Simulation summary

amorphous SiO$_2$ surface with an OH density of 4.1 nm⁻², reaction O-H* + Mo(PhEt)2 → O-Mo(PhEt)(PhEt·H)* (Mo(PhEt)2 = bis(ethylbenzene)molybdenum), 1.45 nm² of surface per supercell
functional: HSE06-D3(BJ)//r²SCAN+rVV10
remark: not checked against measurements; one patch of a glass that a learned potential made; the slab has a lower form
reaction energy (from the separated reactants to the adsorbed products, with the surface annealed): -1.05 eV

P42/nmc tetragonal modification of Hf$_{0.5}$Zr$_{0.5}$O$_2$, Hf$_{16}$Zr$_{16}$O$_{64}$ SQS supercell, one configuration, matched to the polar phase's (111) plane at 0% biaxial strain, own lowest-energy orientation
functional: HSE06 on r²SCAN+rVV10 geometries
remark: not checked against measurements
highest filled level relative to the polar Pca21 film's (aligned at the anions): -0.18 eV
lowest empty level relative to the polar Pca21 film's (aligned at the anions): 0.04 eV

InGaZnO$_4$ (amorphous, quench rate = 3 K/ps), In atom (neighbours O at 2.04, 2.14, 2.28, 2.41 and 2.58 Å; H at 1.78 Å; nearest metal In at 3.14 Å; 1.78 Å from the defect) at an O vacancy holding one H (charge -1; as H on metal; the missing O was bonded to 2 In and 1 Zn; nearest metals Zn at 1.4 Å, Ga at 1.5 Å, In at 2.4 Å, Zn at 2.9 Å and Zn at 3.5 Å)
functional: HSE06 ΔSCF on r²SCAN geometries
remark: not checked against measurements; a learned potential made the glass; metals trap two of the electrons, and in HSE06 such forms are almost never as stable as charge +1; without the cell's charged background, about 0.2 eV higher per unit of positive charge
core-level In 3d binding-energy shift (relative to its element's mean in the defect-free film): 0.22 eV

free pair of neutral titanium and bismuth atoms, lowest electronic state found, relative to the separated-atom limit
functional: scalar-relativistic LDA
remark: not checked against measurements; lacks spin-orbit coupling, which matters here
interaction energy (1.8 Å apart): 4.946 eV
interaction energy (2 Å apart): -0.356 eV
interaction energy (2.2 Å apart): -2.548 eV
interaction energy (2.4 Å apart): -3.171 eV

α-Ge, substitutional cobalt atom (Co$_{\mathrm{Ge}}$), net magnetization 0 μB (q = +1), 1 μB (q = 0)
functional: r²SCAN
remark: may be a broken-symmetry spin state; one charge would lose its carrier to a band; this level is far from its measurements; such values missed their lab check
relaxation energy (charge +1, from the geometry of charge 0): 0.02 eV
Huang Rhys factor (charge +1, from the geometry of charge 0): 1.0
effective phonon energy (charge +1, along the +1/0 configuration coordinate): 19 meV
relaxation energy (charge 0, from the geometry of charge +1): 0.02 eV
Huang Rhys factor (charge 0, from the geometry of charge +1): 1.0
effective phonon energy (charge 0, along the +1/0 configuration coordinate): 20 meV

Al$_2$O$_3$ in the amorphous state, reaction Al-O + HCl → Al-Cl + H-O of one molecule with one Al-O bond, in the pristine host without the molecule, for one 1.77 Å bond chosen as representative, with 5 O around the target Al and 3 Al around the leaving O, at 130° and 134° to the bond
functional: r²SCAN+rVV10
remark: a learned potential made the glass
Bader charge of the attacked Al: 2.51 e
Bader charge of the leaving O: -1.66 e

amorphous-phase W$_{72}$Si$_{18}$N$_{10}$, quenched from the melt
functional: LDA on PBEsol geometries
remark: a learned potential made the glass
density of states at the Fermi level: 0.58 states/(eV atom)

reaction AlCpCl2* → AlCl2* + (Cp)* on Al-terminated RuAl(100)
functional: rev-vdW-DF2
remark: this method puts whole depositions too far uphill
reaction energy (each species adsorbed separately): 0.43 eV

MoF5* + SiI3* → MoF4* + SiFI3* on Mo3Si(110) (Si termination)
functional: RPBE//rev-vdW-DF2
remark: this method puts whole depositions too far uphill; a bond is so stretched that an adsorbate may be little more than its pieces
reaction energy (each species adsorbed separately): -0.68 eV

amorphous GeO$_2$ with one added Cu atom, charge q = -1, E$_F$ − E$_{VBM}$ = E$_g$/2, mean of the per-cell minimum-energy sites
functional: DD-PBE0 on r²SCAN geometries
remark: not checked against measurements; a learned potential made the glass
solution energy (against a free Cu atom): 0.34 eV

CO_ad → C$_{ad}$ + O_ad on the (0001) surface of Co
functional: harmonic transition-state theory on r²SCAN+rVV10//rev-vdW-DF2
remark: the same calculation in rev-vdW-DF2 missed its lab check on barriers
log10 of the forward rate constant in s⁻¹ (200 °C): -13.0
log10 of the forward rate constant in s⁻¹ (300 °C): -8.7
log10 of the forward rate constant in s⁻¹ (400 °C): -5.6
log10 of the backward rate constant in s⁻¹ (300 °C, per site at unit coverages): -0.6
log10 of the reaction probability per collision from the gas (300 °C): -9.8

clean (0001) surface of ruthenium, H2O adsorbed on a full inhibitor layer of butanal (bound by butanal → C4H7O* + ½ H2; 3.8 per nm²), 1.57 nm² of surface per supercell
functional: r²SCAN+rVV10
remark: includes a rearrangement of the surface
change in the cell's dipole moment on adsorption (positive if its positive end points outward): 0.05 e Å
change in work function on adsorption: -0.06 eV
zero-point correction to the adsorption energy: 0.11 eV
harmonic entropy of adsorption (250 °C, 1 bar): -159 J/(mol K)

gas-phase reaction RhCp(CO)(PF3) → RhCp(CO) + PF3
functional: PBE0-D3(BJ)
remark: not checked against measurements; a ground state's spin is unsure
bond dissociation enthalpy at 298 K: 238.0 kJ/mol
reaction entropy at 298 K and 1 bar: 176 J/(mol K)

gaseous CoHF2, name: difluorohydridocobalt
functional: ωB97M-V//ωB97X-D3(BJ)
change in the cation's energy on relaxing from the neutral's geometry (the cation is rearranged): -3.43 eV
change in the anion's energy on relaxing from the neutral's geometry: -0.87 eV

a-Si$_3$N$_4$ surface bearing 4.3 NH$_2$ groups and 4.3 NH groups per nm², hexanethiol adsorbed, 1.16 nm² of surface per supercell
functional: ωB97M-V//r²SCAN+rVV10
remark: not checked against measurements; one patch of a glass that a learned potential made; the slab has a lower form
molecular adsorption energy (negative if bound): -0.90 eV

reaction CO* → C* + O* on Al-terminated θ-CuAl2(001) precovered with 10.9 O per nm², slab area 1.46 × 10⁻¹⁴ cm² per cell
functional: rev-vdW-DF2
remark: this method missed its lab check on clean surfaces' barriers; the surface itself rearranges; the layer rearranges into a higher form than its reference, and a lower one may exist; an adsorbed state may be short-lived; the layer has a lower arrangement that the search missed; the saddle has no imaginary mode on a rigid slab; may include a further rebuilding of the surface; the saddle is mainly another motion than the bond's breaking
activation barrier from the adsorbed reactant: 0.52 eV

all-amorphous HfO$_2$-on-InGaZnO$_4$ stack, Ga atom (bonded to 3 O at 1.87 to 1.94 Å and 1 In at 2.70 Å; 1.7 Å from the defect's centre; 6.8 Å into the amorphous InGaZnO4 from the interface) at an O vacancy (charge 0; 5.2 Å into the amorphous InGaZnO4 from the interface) in a stack
functional: PBEsol ΔSCF on HSE06 geometries
remark: atoms' shifts narrowly missed their lab check; one small model of the interface
core-level Ga 2p binding-energy shift (relative to the same atom without the defect): -0.37 eV
initial-state part of the Ga 2p shift (relative to the same atom without the defect): 0.27 eV
final-state (screening) part of the Ga 2p shift (relative to the same atom without the defect): -0.64 eV

amorphous In-Ga-Zn oxide (In:Ga:Zn = 4:1:1), metal atom (of those within 4 Å) whose 1s level changes most at interstitial H (charge +1)
functional: LAK ΔSCF on r²SCAN geometries
remark: not checked against measurements; a learned potential made the glass; without the cell's charged background, about 0.2 eV higher per unit of positive charge; some sites aren't minima in HSE06; some sites include a lasting rearrangement of the glass
core-level In 3d binding-energy shift (relative to its element's mean in the defect-free film, mean over 13 sites where that is In): 0.15 eV
core-level In 3d binding-energy shift (relative to its element's mean in the defect-free film, lowest of 13 sites where that is In): -0.39 eV
core-level In 3d binding-energy shift (relative to its element's mean in the defect-free film, highest of 13 sites where that is In): 0.58 eV
core-level In 3d binding-energy shift (relative to its element's mean in the defect-free film, mean over the 6 sites where it's bonded to 5 O): 0.14 eV
core-level In 3d binding-energy shift (relative to its element's mean in the defect-free film, mean over the 7 sites where it's bonded to 6 O): 0.16 eV

(10$\bar{1}$0)-plane 180° domain wall of wz-GaN, IDB* (zigzag) inversion domain wall, biaxial strain +2% normal to the polar axis
functional: r²SCAN+rVV10
remark: not checked against measurements
wall energy: 303.7 mJ/m²
barrier for the whole wall to move one step: 476.7 mJ/m²
field that removes the barrier for the whole wall to move at 0 K: 25 MV/cm
change in polarization across the wall: 253.5 μC/cm²

one N atom replacing one O atom in amorphous In-Ga-Zn oxide (In:Ga:Zn atomic ratio 2:1:2), O site originally coordinated by Ga (1.90 Å) and three Zn (2.05, 2.05 and 2.05 Å)
functional: HISS
remark: a learned potential made the glass; not checked against measurements, and a related check on crystals missed; a single hole may be bound too weakly; one site in one model
transition level below conduction band (+1/0): -0.21 eV
transition level below conduction band (0/-1): 0.99 eV
transition level above valence band (+1/0): 3.38 eV
transition level above valence band (0/-1): 2.18 eV

180° domain wall lying on (11$\bar{2}$0) in R3c LiTaO$_3$, Y DW, biaxial strain ⊥ P$_s$: -2%
functional: HSE06 on r²SCAN+rVV10 geometries
remark: not checked against measurements
calculated band gap (of a single domain, on the supercell's k-mesh): 5.51 eV
calculated band gap (with the walls, on the supercell's k-mesh): 5.14 eV
valence band edge relative to a single domain's: 0.06 eV
conduction band edge relative to a single domain's: -0.31 eV

perovskite CaTiO3 with 2 Hf for Ti in 8 formula units, one quasi-random cell, stress-free
functional: PBEsol
remark: not checked against measurements
energy relative to 0.75 perovskite CaTiO3 + 0.25 perovskite CaHfO3: 54.7 meV per formula unit

RhAl (Pm-3m), off-center O on Rh's site
functional: RPBE + defect scattering theory
remark: not checked against measurements
residual resistivity in the dilute limit: 17.4 μΩ cm per at.%

c-Si, interstitial beryllium (Be$_{\mathrm{i}}$), M$_{tot}$ = 1 μ_B at q = +1, M$_{tot}$ = 0 μ_B at q = 0, metastable state at q = 0
functional: HISS
remark: such barriers missed their lab check, and real ones can be far lower
Marcus capture barrier (electron capture at charge +1): 0.14 eV